Simulation summary

Formula & Space group & System & Theory & Result \\
\hline
K2PtCl6-type potassium hexahydridosilicate & - & (111) slab & DFT-r2SCAN & E_vac − E_VBM 4.02 eV \\
Mn2CrSbS6 & Cm & - & r²SCAN+rVV10 & mean atomic volume 20.2 Å^3/atom \\
orthorhombic CuSn2Bi3 & Imm2, no. 44 & - & r²SCAN+rVV10 & density 7.50 g/cm3; decomposition energy (negative if stable) 172 meV/atom; crystal binding energy relative to isolated atoms 2.95 eV atom⁻¹; total density of states (TDOS) at EF 0.16 per eV per atom \\
CuRuO5 & P-1 & - & r²SCAN+rVV10 & mean atomic volume 11.0 Å^3/atom \\
orthorhombic Sc3MnC4 & Immm, no. 71 & (100) slab & DFT-r2SCAN & E_vac − EF 3.58 eV \\
LaRuF7 & P21/c & - & r²SCAN+rVV10 & computed lowest direct bandgap 0.86 eV \\
triclinic CuSe4S2Br2 & P-1, no. 2 & (110) slab & r²SCAN+rVV10 & surface energy γ 0.25 J/m^2 \\
orthorhombic NdYSc2O6 & Pmc21, no. 26 & - & DFT-r2SCAN & density 5.52 g/cm3; decomposition energy (negative if stable) 13 meV/atom \\
orthorhombic RbAgFeF6 & Pnma, no. 62 & - & r²SCAN+U & incompressibility 61 GPa \\
rhombohedral CsAlCl3 & R-3m, no. 166 & - & DFT-HSE06 & computed band-gap energy 4.94 eV \\
monoclinic Mn2Sn2O5 & Pc, no. 7 & - & r²SCAN+U+rVV10 & formation energy -1.86 eV atom⁻¹ \\
cubic distrontium silicide & Fm-3m, no. 225 & - & DFT-r2SCAN & computed band-gap energy 0.54 eV \\